compound & case & theory & remark & wave number within the harmonic approximation [cm^-1] \\
\hline
c-indium oxide & pair made of a missing oxygen atom and an interstitial hydrogen atom, charge +1, C1 symmetry, local vibrational mode: the 2nd highest of 3 & RPBE at r2SCAN's lattice & the H fills the vacancy & 781 \\